Computed values

BaTe₂ in I4/mcm
functional: G0W0@r²SCAN
theoretical G0W0 band gap: 1.56 eV

CuSiY in P6₃/mmc
functional: DFT (PBEsol)
mass density: 5.55 g cm⁻³
signed distance to the hull of all other phases (positive above): -45 meV/atom
D(E_F): 0.44 per eV per atom

GeO₈Zr₃ in I4̄2m
functional: r²SCAN+rVV10
elongation of the equilibrium crystal habit: 1
flatness of the Wulff polyhedron: 1.105
dominant facet family's share of the equilibrium crystal shape (ECS) area: 33 %
weighted surface energy of the Wulff shape: 1.78 J m-2
formation energy of a 5 nm nanoparticle: -3.186 eV per atom
sphericity of the Wulff shape: 0.96

TbRh2Sn in I4/mmm
functional: r2SCAN meta-GGA
mass density: 11.10 g cm⁻³
signed distance to the hull of all other phases (positive above): -1 meV/atom
D(E_F): 0.35 per eV per atom